Formula; Space group; Case; Method; Remark; Vacuum work function [eV]; experiment
CoCu; P63/mmc; (10-10) surface, 4.3 Å film; DFT-PBEsol; -; 4.9; -
Pd1 Pt1 Si2(1 0 0); Pmn21, No. 31; 7.2 Å thick film; DFT-r2SCAN; -; 4.9; -
TiSSe; P3m1; sheet, 2 layers; DFT (LDA); -; 5.8; -
Fe3 Ga1; -; slab cut parallel to the (111) plane, roughly 8 Å in thickness, outermost Fe sites occupied by Mn; DFT (LDA); -; 4.5; -
Sc1 Y1(11-20); P-6m2, No. 187; 10.3 Å thick film; DFT-PBE; -; 2.2; -
In1 Pb4 Te5(1 0 0); I4/mmm, No. 139; 4.5 Å thick film; AM05; -; 3.9; -
molybdenum phosphide(11-20); P-6m2, No. 187; 6.4 Å thick film; DFT-PBE; -; 4.7; -
La1 Sb1 Te1(1 0 0); P4/nmm, No. 129; 10.9 Å thick film; DFT-PBEsol; -; 4.4; -
dhcp palladium(10-10); P63/mmc, No. 194; 4.7 Å thick film; rSCAN; -; 5.3; Pd (fcc (A1), Fm-3m): work function = 4.99 eV
CuPt; P4/mmm; (110) surface, 3.9 Å film; DFT-PBE; -; 5.3; -
Mo1 W1(0 1 0); Cmmm, No. 65; 4.5 Å thick film; PBE+rVV10L; -; 4.6; -
MnSb; -; (10-10) film, about 10 Å thick, with P for the outermost Sb; DFT-PBEsol; -; 4.7; -
β1-Cu3Al(1 1 0); -; 8.3 Å thick film; DFT-PBE; -; 4.6; -
α-strontium disilicide(0 0 1); -; 8.2 Å thick film; DFT-HSE06; -; 3.5; -
YRu2Si2; I4/mmm; (100) surface, 6.2 Å film; DFT-r2SCAN; -; 4.4; -
titanium monosulfide; -; slab cut parallel to the (11-20) plane, roughly 8 Å in thickness, outermost S sites occupied by O; DFT (LDA); -; 3.3; -
Co1 Ni3 Si4; -; slab cut parallel to the (100) plane, thickness ≈ 8 Å, indices referred to the ordered cell, Sn substituted for the outermost Si; MS2; -; 4.8; -
PtNiAl2; Pmn21; (100) surface, 8.3 Å film; DFT-PBE; -; 4.8; -
Mo1 Te4 W1; Pm, No. 6; free-standing 2D crystal, 2-layer slab; vdW-DF-cx; -; 4.5; -
SrAg2Si2; I4/mmm; (100) surface, 4.4 Å film; r2SCAN+D3(BJ); -; 3.6; -
Al1 Co1 Cu1(1 1 0); F-43m, No. 216; 9.8 Å thick film; DFT-PBEsol; doubtful: the cells may differ in a second way, such as a distortion that only some of them made, so their differences needn't come from the stated change; 3.9; -
C40 chromium disilicide(0001); P6222, No. 180; 10.5 Å thick film; LAK; doubtful; 4.1; CrSi2 (P6222): work function = 3.9 eV (approximate mid-value of reported values)
WC-type NbN; P-6m2; (11-20) surface, 5.9 Å film; DFT-PBEsol; -; 4.1; NbN (phase not stated): work function = 3.92 eV
Ag1 Cu2 Ni1(10-10); P-3m1, No. 164; 9.2 Å thick film; DFT (LDA); -; 5.0; -